Simulation summary

According to LAK on r²SCAN geometries, an In atom (bonded to 5 O; 3.56 Å from the defect) at interstitial H (charge -1; as H on metal; nearest metals Zn at 1.6 Å, Zn at 1.7 Å, Ga at 3.1 Å, In at 3.3 Å and In at 3.3 Å) in a-In–Ga–Zn–O with cation ratio In:Ga:Zn = 3:1:2 (remark: such values missed their lab check, which had only other elements; a learned potential made the glass; usually not the lowest form at this charge) has a C_Q (e²qQ/h) of ¹¹⁵In of -187 MHz.